First-principles data

At the PBEsol + non-self-consistent spin-orbit coupling on rescaled r2SCAN geometries level, a free-standing 0.65 nm diameter [0001] nanowire of TaSi2 in P6222 (15 atoms per repeat, as Ta5Si10, 300 K, current along the wire) (remark: not checked against measurements; partly reconstructed from the ideal cut) shows a ballistic conductance of 2.02 G₀, a ballistic conductance per unit area of 0.475 ×10¹⁵ S/m², a ballistic conductance per unit area relative to bulk of 1.41 and a conductivity relative to bulk at the same constant relaxation time of 0.936.

According to r2SCAN molecular dynamics, the recoil ejection of ZrF from the surface of monoclinic ZrO$_{2}$($\bar{1}$11), initially bare, with O replaced by 2 F at 6.8 per nm² (kick along the outward normal to the group ZrF as a whole with ligands that it shared with its neighbours, which has 4 Zr-O, 3 Zr-F and 1 F-Zr bonds to the surface and whose Zr lies 2.95 Å below the highest atom, 1.33 nm² cell at 0 K, one trajectory after a recoil of 14.21 eV) (remark: may be off, as the trajectory didn't conserve energy well) has an increase in potential energy at t = 107.62 fs of 8.04 eV, an increase in potential energy at t = 136.34 fs of 8.74 eV, an increase in potential energy at t = 175.34 fs of 9.56 eV, an increase in potential energy at t = 217.34 fs of 9.55 eV and an increase in potential energy at t = 253.34 fs of 9.72 eV.

According to r2SCAN+rVV10//rev-vdW-DF2, the reaction Al(EtCp)(CH3)2* → Al(EtCp)(CH3)* + CH3* on Al-terminated Ni2Al3(10-11) (remark: the same calculation in rev-vdW-DF2 missed its lab check; the saddle has no imaginary mode on a rigid slab; the saddle is mainly another motion than the bond's breaking; further bonds break past the saddle) has a transition-state energy relative to the gas-phase reactant of -1.88 eV.

According to LAK on r2SCAN geometries, an O atom (bonded to 2 Ga and 1 Zn; 3.45 Å from the defect) at interstitial H (charge +1; as a hydroxyl; nearest metals Ga at 2.4 Å, Ga at 2.4 Å, Ga at 2.5 Å, Ga at 2.9 Å and Zn at 3.1 Å) in a-GaZnO (Ga:Zn = 5:1) (remark: such values missed their lab check; a learned potential made the glass) has a ¹⁷O quadrupolar coupling constant C_Q of 4.95 MHz.

At the r2SCAN+rVV10 level, an orthorhombic (Pca2_1) HfO$_{2}$(001) ferroelectric capacitor with Ti-terminated TiN(111) electrodes at zero bias (8 cation planes thick, rock-salt TiN strained to fit the film, abrupt single-domain model, polarization counted from cubic fluorite, with 1/2 O removed and 1/2 F added for each outermost cation at its top interface, polarized toward the top interface, planes counted from the interface that the polarization points away from) (remark: not checked against measurements) shows a layer-averaged cation Bader charge (cation layer 7) of 2.63 e and a layer-averaged cation Bader charge (cation layer 8) of 1.68 e.

At the r2SCAN+rVV10 level, the etch step (*C)3CH + Br(g) → (*C)3C• + HBr(g) (Br• taking H) on diamond(111), with one H on each top C atom (0.88 nm² cell) (remark: not checked against measurements; without the halogen atom's spin-orbit coupling) shows an energy of reaction between the separated reactants and the separated products of 0.37 eV.

At the r²SCAN level, a Ga atom (bonded to 4 O and 1 H; to 4 O without the defect; 1.92 Å from the defect) at interstitial H (charge -1; as H on metal; nearest metals Ga at 1.7 Å, Ga at 1.9 Å, Ga at 2.8 Å, Ga at 2.9 Å and In at 3.3 Å) in amorphous InGaZnO_x (In/Ga/Zn molar ratio 3/2/1) (remark: not checked against measurements; a learned potential made the glass; usually not the lowest form at this charge; without the cell's charged background, about 0.2 eV higher per unit of positive charge; with the core hole its sign may differ) shows an initial-state contribution to the Ga 1s binding energy shift from the average over Ga atoms in the defect-free film of 0.03 eV and an initial-state chemical shift of the Ga 1s XPS binding energy from the same atom's defect-free value of 0.07 eV.

At the r2SCAN+rVV10 level, the reaction As-As + HCl → As-Cl + H-As of one molecule with one As-As bond in non-crystalline As$_{2}$Se$_{3}$ (lowest found in a search over such bonds) (remark: barely checked against measurements; a learned potential made the glass; probably about 0.2 eV too low, to judge by coupled cluster on molecules; a higher saddle may lie on the way) shows an energy of the transition state with respect to the separated reactants (free molecule and glass) of 0.54 eV.

According to r²SCAN, F at a vacancy trap site in cubic Au in Fm$\bar{3}$m, #225 (F next to 12 Au, including the vacancy's formation, F taken from HF with release of H2) (remark: not checked against measurements) has a solution energy without ZPE correction of 1.70 eV.

At the RPBE//r2SCAN+rVV10 level, the reaction O-H* + Cr(acac)3 → O-Cr(acac)2* + Hacac (first ligand exchange) on OH-terminated α-cristobalite SiO$_{2}$(101), 4.9 single SiOH/nm² (1.63 nm² cell) (remark: r2SCAN+rVV10 missed its lab check on barriers; a structure isn't fully relaxed; the saddle may be that of another motion) shows a transition state energy with respect to the isolated reactants of 1.65 eV.

According to HSE06, yttrium replacing silicon in alpha-Si$_{3}$N$_{4}$ (on the 6c site with 4 N neighbours at a mean 1.74 Å) (remark: a charge may not be stable; an unsure finite-size correction; the carriers may be the host's own; the host's gap may be too narrow; not checked against measurements) has a (5−/3−) level relative to the valence band maximum of 6.11 eV and a (5−/3−) level's depth below the conduction band minimum of 0.03 eV.

According to RPBE on r2SCAN+rVV10 geometries, a short-circuited Ru(0001)/ZrO$_{2}$(111)/Ru(0001) capacitor with a polar Pca2_1 film (6 cation planes thick, hcp Ru strained to fit the film, abrupt single-domain model, polarization counted from cubic fluorite, with 1 O added for each outermost cation at its top interface, polarized away from the top interface) (remark: not checked against measurements) has an internal electric field along the film normal (positive along the polarization) of -3.0 MV/cm.